Compound & Case & Functional & Remark & log10 k (s⁻¹) for barrier crossing from the adsorbed state, 300 °C & log10 k (s⁻¹) for barrier crossing from the adsorbed state, 400 °C \\
\hline
hydroxylated (101) surface of α-cristobalite SiO$_{2}$, 4.9 OH nm⁻², all single silanols & reaction O-V(NMe2)3* + H2O → O-V(NMe2)2(OH)* + HNMe2 (co-reactant's ligand exchange; following O-H* + V(NMe2)4 → O-V(NMe2)3* + HNMe2; the grafted V is bonded to one O of the surface), periodic surface cell, 1.63 nm² & transition-state theory on ωB97M-V//r2SCAN+rVV10 & r2SCAN+rVV10 missed its lab check on barriers; the reference surface isn't in its lowest form; the reference surface relaxed to a lower form & 9.4 & 9.8 \\